First-principles data

reaction Mo(CH2CHCH2)Cp(CO)2* → Mo(CH2CHCH2)Cp(CO)* + CO* on Mo(110) precovered with 11.4 H per nm², slab cell with a surface area of 1.75 nm²
functional: harmonic transition-state theory on r²SCAN+rVV10//rev-vdW-DF2
remark: the same calculation in rev-vdW-DF2 missed its lab check on clean surfaces' barriers; an adsorbed state may be short-lived; the barrier may be far too high, as the top wasn't joined to the reactant; no saddle, as the path falls straight to the products; may be too fast, as any rise to the separated fragments isn't counted
log10 of the forward rate coefficient in s⁻¹ at 200 °C: 7.1
log10 of the forward rate coefficient in s⁻¹ at 300 °C: 8.3
log10 of the forward rate coefficient in s⁻¹ at 400 °C: 9.1

Si₃H₈(ads) → SiH₃SiH₂SiH₂(ads) + H(ads) on iPr-amd-precovered (1.3 nm⁻²) Co/Si-terminated CoSi(100), 1.56 nm² cell, iPr-amd: N,N'-diisopropylacetamidinate
functional: harmonic transition-state theory on optB88-vdW//rev-vdW-DF2
remark: the same calculation in rev-vdW-DF2 missed its lab check on clean surfaces' barriers; an adsorbate has partly split; an adsorbed state may be short-lived; it may split as it lands; no saddle, as the path falls straight to the products
log10 of the forward rate coefficient in s⁻¹ at 200 °C: 10.9
log10 of the forward rate coefficient in s⁻¹ at 300 °C: 11.3
log10 of the forward rate coefficient in s⁻¹ at 400 °C: 11.5

the reaction Si3H8* → SiH3SiH2SiH2* + H* on Ni/Si-terminated NiSi(111) precovered with 1.9 acac per nm², 1.54 nm² cell, acac: acetylacetonate
functional: harmonic transition-state theory on r²SCAN+rVV10//rev-vdW-DF2
remark: the same calculation in rev-vdW-DF2 missed its lab check on clean surfaces' barriers; an adsorbed state may be short-lived
log10 of the forward rate coefficient in s⁻¹ at 200 °C: 9.8
log10 of the forward rate coefficient in s⁻¹ at 300 °C: 10.3
log10 of the forward rate coefficient in s⁻¹ at 400 °C: 10.6

CH₂CH* → CH₂C* + H* step on the (001) face of Al/Cu-terminated η2-CuAl, indexed with b < c < a
functional: harmonic transition-state theory on rev-vdW-DF2
remark: this method missed its lab check on barriers
log10 of the forward rate coefficient in s⁻¹ at 200 °C: -0.7
log10 of the forward rate coefficient in s⁻¹ at 300 °C: 1.8
log10 of the forward rate coefficient in s⁻¹ at 400 °C: 3.5
log₁₀(k_−1/s⁻¹), reverse step, per site with θ = 1 for each reacting adsorbate, T = 300 °C: 5.4

CHCHCCH* + O* → CHCCHC* + OH* step on the (100) surface of Ir
functional: harmonic transition-state theory on rev-vdW-DF2
remark: this method missed its lab check on barriers
log10 k_fwd (s⁻¹ per site, unit coverages) at 200 °C: 3.1
log10 k_fwd (s⁻¹ per site, unit coverages) at 300 °C: 4.8
log10 k_fwd (s⁻¹ per site, unit coverages) at 400 °C: 6.0
log₁₀(k_−1/s⁻¹), reverse step, per site with θ = 1 for each reacting adsorbate, T = 300 °C: 6.0

Hf(NH₃)I₄* → Hf(NH₃)I₃* + I* on Hf/N-terminated HfN(100)
functional: harmonic transition-state theory on optB88-vdW//rev-vdW-DF2
remark: the same calculation in rev-vdW-DF2 missed its lab check on barriers
log10 of the forward rate coefficient in s⁻¹ at 200 °C: 7.8
log10 of the forward rate coefficient in s⁻¹ at 300 °C: 8.6
log10 of the forward rate coefficient in s⁻¹ at 400 °C: 9.2
log₁₀(k_−1/s⁻¹), reverse step, per site with θ = 1 for each reacting adsorbate, T = 300 °C: 11.2

the reaction CH2OH* → CHOH* + H* on Si/Ti-terminated C54-TiSi2(131) (axes a < b < c)
functional: harmonic transition-state theory on RPBE//rev-vdW-DF2
log10 of the forward rate coefficient in s⁻¹ at 200 °C: 2.9
log10 of the forward rate coefficient in s⁻¹ at 300 °C: 4.6
log10 of the forward rate coefficient in s⁻¹ at 400 °C: 5.8
log₁₀(k_−1/s⁻¹), reverse step, per site with θ = 1 for each reacting adsorbate, T = 300 °C: 7.6

surface reaction SiBr₃CH₃(a) → SiBr₂CH₃(a) + Br(a) on the Si termination of HfSi(210) (unit cell axes b < c < a)
functional: harmonic transition-state theory on RPBE//rev-vdW-DF2
remark: the saddle is mainly another motion than the bond's breaking
log10 of the forward rate coefficient in s⁻¹ at 200 °C: 10.2
log10 of the forward rate coefficient in s⁻¹ at 300 °C: 10.6
log10 of the forward rate coefficient in s⁻¹ at 400 °C: 10.8
log₁₀(k_−1/s⁻¹), reverse step, per site with θ = 1 for each reacting adsorbate, T = 300 °C: -4.9
log10 γ at 300 °C, γ = reaction probability per gas-surface collision: -7.4

CH₃CH₂NH₂* → CH₂CH₂NH₂* + H* on Co/Si-terminated CoSi₂(110)
functional: harmonic transition-state theory on r²SCAN+rVV10//rev-vdW-DF2
remark: the same calculation in rev-vdW-DF2 missed its lab check on barriers
log10 of the forward rate coefficient in s⁻¹ at 200 °C: 4.0
log10 of the forward rate coefficient in s⁻¹ at 300 °C: 5.4
log10 of the forward rate coefficient in s⁻¹ at 400 °C: 6.3
log₁₀(k_−1/s⁻¹), reverse step, per site with θ = 1 for each reacting adsorbate, T = 300 °C: 4.0
log10 γ at 300 °C, γ = reaction probability per gas-surface collision: -0.5

Si₂Cl₆* → 2 SiCl₃* over I-covered, Si-terminated NbSi₂(10-12) at an I density of 5.2 nm⁻², slab cell with a surface area of 1.53 nm²
functional: harmonic transition-state theory on RPBE//rev-vdW-DF2
remark: only an estimate, as no saddle converged; may be too fast, as any rise to the separated fragments isn't counted; the reactant is unbound in this method, so this means little
log10 of the forward rate coefficient in s⁻¹ at 200 °C: -13.3
log10 of the forward rate coefficient in s⁻¹ at 300 °C: -8.9
log10 of the forward rate coefficient in s⁻¹ at 400 °C: -5.8

reaction Mo((CH3)3CN)2(N(CH3)2)2* → Mo((CH3)3CN)2(N(CH3)2)* + N(CH3)2* on Mo/Si-terminated tetragonal MoSi2(110)
functional: harmonic transition-state theory on RPBE//rev-vdW-DF2
remark: only an estimate, as no saddle converged; the reactant is unbound in this method, so this means little
log10 of the forward rate coefficient in s⁻¹ at 200 °C: 10.8
log10 of the forward rate coefficient in s⁻¹ at 300 °C: 11.3
log10 of the forward rate coefficient in s⁻¹ at 400 °C: 11.8

reaction Pt(CH3)3(Cp)* → Pt(cyclo[CCHCHCHCH])(CH3)3* + H* on Si-terminated PtSi(011) (axes b < a < c) precovered with 2.5 H per nm², slab cell with a surface area of 1.58 nm²
functional: harmonic transition-state theory on optB88-vdW//rev-vdW-DF2
remark: the same calculation in rev-vdW-DF2 missed its lab check on clean surfaces' barriers; may be too fast, as any rise to the separated fragments isn't counted
log10 of the forward rate coefficient in s⁻¹ at 200 °C: 6.9
log10 of the forward rate coefficient in s⁻¹ at 300 °C: 7.8
log10 of the forward rate coefficient in s⁻¹ at 400 °C: 8.5